{"compound": "Br2 Cl4 Cs1 Pt1 Rb1", "space_group": "I-4m2", "method": "DFT (r2SCAN)", "remark": "without LO-TO splitting", "ω_max(Γ) [cm-1]": 324}
{"compound": "ordered IrPSe0.75S0.25", "space_group": "R3", "method": "PET-OMat-S (machine-learned potential)", "remark": "without LO-TO splitting", "ω_max(Γ) [cm-1]": 426}
{"compound": "Ag1 Hg1 O2 P1 S2", "space_group": "C2", "method": "MACE-MPA-0 (machine-learned potential)", "remark": "without LO-TO splitting", "ω_max(Γ) [cm-1]": 1009}
{"compound": "Al1 Cu1 Ir1 Ni1", "space_group": "Pmmm", "method": "PET-OMat-S (machine-learned potential)", "remark": "without LO-TO splitting", "ω_max(Γ) [cm-1]": 357}
{"compound": "C8 Cr3 Hf2 Ta3", "space_group": "P2/m", "method": "PET-OMat-S (machine-learned potential)", "remark": "without LO-TO splitting", "ω_max(Γ) [cm-1]": 707}
{"compound": "Ca1 F6 In1", "space_group": "Fm-3m", "method": "DFT (PBEsol)", "remark": "without LO-TO splitting", "ω_max(Γ) [cm-1]": 528}
{"compound": "Co2 Cu3 Ni2 Pt1", "space_group": "Fmmm", "method": "EAM (force field)", "remark": "without LO-TO splitting", "ω_max(Γ) [cm-1]": 303}
{"compound": "Au1 V1", "space_group": "Pm-3m", "method": "DFT (PBEsol)", "remark": "without LO-TO splitting", "ω_max(Γ) [cm-1]": 191}
{"compound": "Ba1 O6 Sb1 Sc1 Sr1", "space_group": "R3", "method": "MACE-MPA-0 (machine-learned potential)", "remark": "without LO-TO splitting", "ω_max(Γ) [cm-1]": 727}
{"compound": "Ge1 In2 S5", "space_group": "P1", "method": "PET-MAD-S 1.6 (machine-learned potential)", "remark": "without LO-TO splitting", "ω_max(Γ) [cm-1]": 422}
{"compound": "Hg1 Pb1 Se2", "space_group": "P4/mmm", "method": "PET-OMat-S (machine-learned potential)", "remark": "without LO-TO splitting", "ω_max(Γ) [cm-1]": 121}
{"compound": "Rh2CoGe", "space_group": "I4/mmm", "method": "DFT-LDA", "remark": "without LO-TO splitting", "ω_max(Γ) [cm-1]": 265}
{"compound": "Mn2 V6 Zr1", "space_group": "C2/m", "method": "DFT (PBEsol)", "remark": "without LO-TO splitting", "ω_max(Γ) [cm-1]": 304}
{"compound": "Hf3 Nb1 Zn8", "space_group": "P3m1", "method": "PET-OMat-S (machine-learned potential)", "remark": "without LO-TO splitting", "ω_max(Γ) [cm-1]": 275}
{"compound": "C36H30N4", "space_group": "P-1", "system": "at 2 GPa", "method": "PET-MAD-S 1.6+D3(BJ) (machine-learned potential)", "remark": "without LO-TO splitting", "ω_max(Γ) [cm-1]": 3276}
{"compound": "C1 Cd1 Mo1 Nb1", "space_group": "P-3m1", "method": "PET-OMAD-S (machine-learned potential)", "remark": "without LO-TO splitting", "ω_max(Γ) [cm-1]": 701}
{"compound": "Al1 In3 N5 Y1", "space_group": "R3m", "method": "DFT (PBEsol)", "remark": "without LO-TO splitting", "ω_max(Γ) [cm-1]": 744}
{"compound": "ordered LaIn0.25Ga0.75O3", "space_group": "P-1", "method": "DFT (PBEsol)", "remark": "without LO-TO splitting", "ω_max(Γ) [cm-1]": 665}
{"compound": "Ag1 Hg1 Rb1 Te2", "space_group": "I-4m2", "method": "DFT (PBEsol)", "remark": "without LO-TO splitting", "ω_max(Γ) [cm-1]": 119}
{"compound": "PbCd2SnSe4", "space_group": "Pmmm", "method": "SevenNet-l3i5 (machine-learned potential)", "remark": "without LO-TO splitting", "ω_max(Γ) [cm-1]": 153}
{"compound": "Ca1 La1 P1 Te1", "space_group": "R3m", "method": "DFT (PBEsol)", "remark": "without LO-TO splitting", "ω_max(Γ) [cm-1]": 235}
{"compound": "B1 Co1 Ir2 Mg1", "space_group": "P4/mmm", "method": "PET-OMat-S (machine-learned potential)", "remark": "without LO-TO splitting", "ω_max(Γ) [cm-1]": 670}
{"compound": "Ni2 Pd2 Sn3", "space_group": "Amm2", "method": "DFT (PBEsol)", "remark": "without LO-TO splitting", "ω_max(Γ) [cm-1]": 227}
{"compound": "Y2Co2CSn2", "space_group": "C2/m", "method": "PET-OMat-S (machine-learned potential)", "remark": "without LO-TO splitting", "ω_max(Γ) [cm-1]": 927}
{"compound": "Ba3 O1 P2 Zn1", "space_group": "P4/mmm", "method": "DFT (PBEsol)", "remark": "without LO-TO splitting", "ω_max(Γ) [cm-1]": 430}
{"compound": "InAl5PSb5", "space_group": "P3m1", "method": "PET-OMat-S (machine-learned potential)", "remark": "without LO-TO splitting", "ω_max(Γ) [cm-1]": 408}
{"compound": "C10H12N2", "space_group": "Cc", "system": "at 2 GPa", "method": "r2SCAN+D3(BJ)", "remark": "without LO-TO splitting", "ω_max(Γ) [cm-1]": 3203}
{"compound": "Nb3W2Mo2", "space_group": "R-3m", "method": "PET-OMat-S (machine-learned potential)", "remark": "without LO-TO splitting", "ω_max(Γ) [cm-1]": 246}
{"compound": "COTe", "space_group": "R3m", "system": "at 1 GPa", "method": "r2SCAN+D3(BJ)", "remark": "without LO-TO splitting", "ω_max(Γ) [cm-1]": 1967}
{"compound": "ordered Cs0.25Rb0.25K0.5CaAs", "space_group": "I4mm", "method": "SevenNet-l3i5 (machine-learned potential)", "remark": "without LO-TO splitting", "ω_max(Γ) [cm-1]": 232}
{"compound": "C2 Zr3", "space_group": "P4/mbm", "method": "DFT (PBEsol)", "remark": "without LO-TO splitting", "ω_max(Γ) [cm-1]": 574}
{"compound": "Br2 La2 Si1", "space_group": "R-3m", "method": "PET-OMAD-S+D3(BJ) (machine-learned potential)", "remark": "without LO-TO splitting", "ω_max(Γ) [cm-1]": 272}